1. V2F7 [P2/c]: r²SCAN+D4 energy by which the lowest altermagnetic ordering is favored over its best non-AM competitor 1.8 meV per magnetic atom, average altermagnetic spin splitting 0.014 eV, maximal altermagnetic spin-splitting energy 0.04 eV
2. ScAl [Fd-3m]: DFT (PBE) E_f -0.06 eV/atom
3. Bi4CuCoO8 [P-1]: r²SCAN+U density 8.87 g cm⁻³, ΔE vs. competing phases 62 meV/atom
4. LiMnPO4·6H2O [R3c]: r²SCAN+U+rVV10 E_f -1.44 eV/atom
5. BaS2O7 [P2/c]: DD-r²SCANH with spin-orbit coupling minimum direct energy gap less the fundamental gap with the dielectric-dependent hybrid DD-r²SCANH 0.09 eV
6. defect chalcopyrite ZnIn2Se4, start: r²SCAN: GW (G0W0 from r²SCAN) calculated band gap 2.22 eV; vs experiment: band gap = 1.82 eV (defect chalcopyrite, photoelectric)
7. OsCl4 [P-31m]: r2SCAN meta-GGA cell volume per atom 26.1 Å³ per atom
8. MnPtAl [P63/mmc]: r2SCAN meta-GGA cell volume per atom 14.9 Å³ per atom
9. CaCo3O4 [Pmn21]: r²SCAN+U E_f -1.70 eV/atom
10. CsAuTe [P63/mmc]: r²SCAN+rVV10 density 7.09 g cm⁻³, ΔE vs. competing phases 25 meV/atom, cohesive energy (E_coh) 3.13 eV/atom
11. Sr2MgZrO5 [Ima2]: r2SCAN meta-GGA cell volume per atom 14.8 Å³ per atom
12. YPtSn [P-62m]: r2SCAN meta-GGA cell volume per atom 21.6 Å³ per atom
13. NaUOsO6 [P21]: r2SCAN meta-GGA density 7.48 g cm⁻³, cohesive energy (E_coh) 5.75 eV/atom
14. Mg2RuH4 [Cmcm]: r2SCAN meta-GGA density 3.66 g cm⁻³, ΔE vs. competing phases -35 meV/atom, cohesive energy (E_coh) 3.12 eV/atom
15. LiFe2CrO4 [C2]: r²SCAN+U cell volume per atom 9.4 Å³ per atom
16. TaOsBe [P-62m]: r2SCAN meta-GGA cell volume per atom 14.1 Å³ per atom